| Compound | Symmetry | Theory | Remark | B/G | Speed of sound (longitudinal) [km s⁻¹] | Transverse speed of sound [km s⁻¹] | Average elastic wave velocity v_m [km s⁻¹] | Characteristic Debye temperature Θ [K] | Minimum lattice thermal conductivity [W m-1 K-1] |
|---|---|---|---|---|---|---|---|---|---|
| TlTe | I4/mcm | r²SCAN+rVV10 | metallic, and in good metals electrons carry most of the heat | 2.17 | 2.51 | 1.34 | 1.50 | 140 | 0.28 |